First-principles data

Calculations on Au3Y (space group Pmmn) (crystal structure from r2SCAN, cell edges a, c, b in order of increasing length) with r2SCAN + Boltzmann transport with a constant mean free path (remark: this method missed its lab check; the mean Hall coefficient's sign depends on the scattering that is assumed; the bands' parts of the mean Hall coefficient nearly cancel, so unequal scattering could change even its sign) yield a weak-field ordinary Hall coefficient at 295 K with the magnetic field along the a axis of -0.286 ×10⁻¹⁰ m³/C, an ordinary Hall coefficient for B ∥ b and ωcτ ≪ 1 at 295 K (RH < 0 for electrons) of 0.477 ×10⁻¹⁰ m³/C, a low-field ordinary Hall coefficient RH at 295 K for B ∥ c of 3.67 ×10⁻¹⁰ m³/C and a direction-averaged ordinary low-field Hall coefficient RH at 295 K (negative for electrons) of 1.29 ×10⁻¹⁰ m³/C.
Calculations on Ir3MgSi7 (space group R-3c) (geometry optimized at the r²SCAN level) with LAK + Boltzmann transport with a constant mean free path (remark: the same calculation in r2SCAN missed its lab check) yield a weak-field ordinary Hall coefficient at 295 K with the magnetic field along the a axis of 6.76 ×10⁻¹⁰ m³/C, a low-field ordinary Hall coefficient RH at 295 K for B ∥ c of 9.13 ×10⁻¹⁰ m³/C and a direction-averaged ordinary low-field Hall coefficient RH at 295 K (negative for electrons) of 7.55 ×10⁻¹⁰ m³/C.
Calculations on La2Zn5Sn (space group Cmcm) (r2SCAN structure, axes a < c < b) with PBEsol + Boltzmann transport with a constant mean free path (remark: the same calculation in r2SCAN missed its lab check; the mean Hall coefficient's sign depends on the scattering that is assumed; so anisotropic that a polycrystal's value can lie far from the mean) yield a weak-field ordinary Hall coefficient at 295 K with the magnetic field along the a axis of -3.82 ×10⁻¹⁰ m³/C, an ordinary Hall coefficient for B ∥ b and ωcτ ≪ 1 at 295 K (RH < 0 for electrons) of 0.753 ×10⁻¹⁰ m³/C, a low-field ordinary Hall coefficient RH at 295 K for B ∥ c of -1.20 ×10⁻¹⁰ m³/C and a direction-averaged ordinary low-field Hall coefficient RH at 295 K (negative for electrons) of -1.42 ×10⁻¹⁰ m³/C.
With HSE06 + Boltzmann transport with a constant mean free path, we obtain for YRhSn (space group P-62m) (r2SCAN structure) (remark: the same calculation in r2SCAN missed its lab check; a component's sign depends on the scattering that is assumed; so anisotropic that a polycrystal's value can lie far from the mean) a weak-field ordinary Hall coefficient at 295 K with the magnetic field along the a axis of 1.07 ×10⁻¹⁰ m³/C, a low-field ordinary Hall coefficient RH at 295 K for B ∥ c of 6.73 ×10⁻¹⁰ m³/C and a direction-averaged ordinary low-field Hall coefficient RH at 295 K (negative for electrons) of 2.95 ×10⁻¹⁰ m³/C.
Calculations on CuS2 (copper disulfide) (space group Pnnm) (DFT-r2SCAN optimised structure, c0 < a0 < b0) with LAK + Boltzmann transport with a constant mean free path (remark: the same calculation in r2SCAN missed its lab check) yield a weak-field ordinary Hall coefficient at 295 K with the magnetic field along the a axis of 1.02 ×10⁻¹⁰ m³/C, an ordinary Hall coefficient for B ∥ b and ωcτ ≪ 1 at 295 K (RH < 0 for electrons) of 1.79 ×10⁻¹⁰ m³/C, a low-field ordinary Hall coefficient RH at 295 K for B ∥ c of 2.22 ×10⁻¹⁰ m³/C and a direction-averaged ordinary low-field Hall coefficient RH at 295 K (negative for electrons) of 1.68 ×10⁻¹⁰ m³/C.
With r2SCAN + spin-orbit coupling + Boltzmann transport with a constant relaxation time, we obtain for MoAl12 (space group Im-3) (r2SCAN structure) (remark: the same calculation in r2SCAN missed its lab check on Hall coefficients for a constant mean free path) a normal Hall coefficient at 295 K (low field, negative for n-type conduction) of -5.29 ×10⁻¹⁰ m³/C.
Calculations on WAs2 (space group C2/m) (r2SCAN structure, axes b < c < a) with HSE06 + Boltzmann transport with a constant relaxation time (remark: the same calculation in r2SCAN missed its lab check on Hall coefficients for a constant mean free path; a component's sign depends on the scattering that is assumed; so anisotropic that a polycrystal's value can lie far from the mean) yield a direction-averaged ordinary low-field Hall coefficient RH at 295 K (negative for electrons) of -1.92 ×10⁻¹⁰ m³/C.
Calculations on W2As3 (space group C2/m) (r2SCAN-optimized geometry with lattice parameters b < c < a) with r2SCAN + spin-orbit coupling + Boltzmann transport with a constant relaxation time (remark: the same calculation in r2SCAN missed its lab check on Hall coefficients for a constant mean free path; a component's sign depends on the scattering that is assumed) yield a direction-averaged ordinary low-field Hall coefficient RH at 295 K (negative for electrons) of 3.07 ×10⁻¹⁰ m³/C.
Calculations on TiLa3Sb5 (space group P63/mcm) (geometry optimized at the r²SCAN level) with LAK + Boltzmann transport with a constant mean free path (remark: the same calculation in r2SCAN missed its lab check; without dispersion, so weakly bound layers or chains may lie too far apart; the mean Hall coefficient's sign depends on the scattering that is assumed; so anisotropic that a polycrystal's value can lie far from the mean) yield a weak-field ordinary Hall coefficient at 295 K with the magnetic field along the a axis of 7.25 ×10⁻¹⁰ m³/C, a low-field ordinary Hall coefficient RH at 295 K for B ∥ c of -16.7 ×10⁻¹⁰ m³/C and a direction-averaged ordinary low-field Hall coefficient RH at 295 K (negative for electrons) of -0.731 ×10⁻¹⁰ m³/C.
Calculations on ScRuSi (space group P-62m) (r2SCAN structure) with PBEsol + Boltzmann transport with a constant mean free path (remark: the same calculation in r2SCAN missed its lab check; the mean Hall coefficient's sign depends on the scattering that is assumed; so anisotropic that a polycrystal's value can lie far from the mean) yield a weak-field ordinary Hall coefficient at 295 K with the magnetic field along the a axis of -1.23 ×10⁻¹⁰ m³/C, a low-field ordinary Hall coefficient RH at 295 K for B ∥ c of -34.9 ×10⁻¹⁰ m³/C and a direction-averaged ordinary low-field Hall coefficient RH at 295 K (negative for electrons) of -12.4 ×10⁻¹⁰ m³/C.
Calculations on Ir3Mo (space group P63/mmc) (geometry optimized at the r²SCAN level) with r2SCAN + Boltzmann transport with a constant relaxation time (remark: this method missed its lab check on Hall coefficients for a constant mean free path; a component's sign depends on the scattering that is assumed) yield a weak-field ordinary Hall coefficient at 295 K with the magnetic field along the a axis of 2.10 ×10⁻¹⁰ m³/C, a low-field ordinary Hall coefficient RH at 295 K for B ∥ c of 4.01 ×10⁻¹⁰ m³/C and a direction-averaged ordinary low-field Hall coefficient RH at 295 K (negative for electrons) of 2.74 ×10⁻¹⁰ m³/C.
Calculations on γ-TiCu (space group P4/nmm) (r2SCAN structure) with r2SCAN + Boltzmann transport with a constant relaxation time (remark: this method missed its lab check on Hall coefficients for a constant mean free path; a component's sign depends on the scattering that is assumed) yield a weak-field ordinary Hall coefficient at 295 K with the magnetic field along the a axis of -0.319 ×10⁻¹⁰ m³/C, a low-field ordinary Hall coefficient RH at 295 K for B ∥ c of 0.708 ×10⁻¹⁰ m³/C and a direction-averaged ordinary low-field Hall coefficient RH at 295 K (negative for electrons) of 0.023 ×10⁻¹⁰ m³/C.
Calculations on hcp Ru (space group P63/mmc) with RPBE + Boltzmann transport with electron-phonon scattering (remark: the same calculation in r2SCAN missed its lab check on Hall coefficients for a constant mean free path) yield a weak-field ordinary Hall coefficient at 295 K with the magnetic field along the a axis of 1.90 ×10⁻¹⁰ m³/C, a low-field ordinary Hall coefficient RH at 295 K for B ∥ c of 1.96 ×10⁻¹⁰ m³/C, a direction-averaged ordinary low-field Hall coefficient RH at 295 K (negative for electrons) of 1.92 ×10⁻¹⁰ m³/C and a Hall mobility μH limited by electron-phonon scattering (T = 295 K, from orientationally averaged quantities) of 28 cm²/(V s).
With HSE06 + Boltzmann transport with a constant mean free path, we obtain for NaTl-type InLi (geometry optimized at the r²SCAN level) (remark: the same calculation in r2SCAN missed its lab check; the lattice has imaginary phonons at 295 K in one or more functionals; the mean Hall coefficient's sign depends on the scattering that is assumed) a normal Hall coefficient at 295 K (low field, negative for n-type conduction) of -0.666 ×10⁻¹⁰ m³/C.
With HSE06 + Boltzmann transport with a constant mean free path, we obtain for PdBaSi (space group P213) (geometry optimized at the r²SCAN level) (remark: the same calculation in r2SCAN missed its lab check) a normal Hall coefficient at 295 K (low field, negative for n-type conduction) of 15.5 ×10⁻¹⁰ m³/C.
With PBEsol + Boltzmann transport with a constant mean free path, we obtain for TlPdLa (space group P-62m) (geometry optimized at the r²SCAN level) (remark: the same calculation in r2SCAN missed its lab check; so anisotropic that a polycrystal's value can lie far from the mean) a weak-field ordinary Hall coefficient at 295 K with the magnetic field along the a axis of 0.595 ×10⁻¹⁰ m³/C, a low-field ordinary Hall coefficient RH at 295 K for B ∥ c of 13.5 ×10⁻¹⁰ m³/C and a direction-averaged ordinary low-field Hall coefficient RH at 295 K (negative for electrons) of 4.91 ×10⁻¹⁰ m³/C.